DFT results

r²SCAN+U gives PuZnAcO6 (No. 149) a site-projected magnetic moment of Pu of 1.27 μB and a site-projected magnetic moment of O of -0.08 μB. r²SCAN gives Al2Mn (No. 141) a site-projected magnetic moment of Mn of 3.01 μB. r²SCAN+U gives K2Ni(H2P2O7)2·2H2O (No. 2) a site-projected magnetic moment of Ni of 1.75 μB. r²SCAN gives Sr2Ca3Mg3 (Immm) a site-projected magnetic moment of Sr of 0.07 μB. r²SCAN gives Sn2Mg3CuS8 (No. 44) a site-projected magnetic moment of Cu of 0.33 μB. r²SCAN gives Eu2Te4O11 (No. 15) a site-projected magnetic moment of Eu of 5.97 μB. r²SCAN predicts that AgSr4 (No. 87) has a site-projected magnetic moment of Ag of 0.03 μB. r²SCAN predicts that MnNiCu2 (I4/mmm) has a site-projected magnetic moment of Mn of 3.72 μB, a site-projected magnetic moment of Ni of 0.50 μB and a site-projected magnetic moment of Cu of 0.08 μB. r²SCAN predicts that NpB2 (P6/mmm) has a site-projected magnetic moment of Np of 2.63 μB and a site-projected magnetic moment of B of -0.05 μB. r²SCAN+rVV10 predicts that PuMgKCl6 (No. 163) has a site-projected magnetic moment of Pu of 4.71 μB. r²SCAN+U predicts that VTlCs2F6 (No. 166) has a site-projected magnetic moment of V of 1.55 μB. r²SCAN predicts that CoFe4Nb (No. 216) has a site-projected magnetic moment of Nb of -0.83 μB, a site-projected magnetic moment of Fe of 2.42 μB and a site-projected magnetic moment of Co of 1.96 μB. r²SCAN gives Pt4Ni4V (No. 1) a site-projected magnetic moment of V of -0.86 μB. r²SCAN gives Ru5V2SiB2 (No. 127) a site-projected magnetic moment of V of 0.74 μB. r²SCAN+U+rVV10 predicts that Mn2CoO6 (No. 64) has a site-projected magnetic moment of Co of 1.17 μB and a site-projected magnetic moment of Mn of 2.68 μB. r²SCAN+rVV10 predicts that NpFrSe3 (No. 221) has a site-projected magnetic moment of Np of 2.83 μB and a site-projected magnetic moment of Se of -0.28 μB.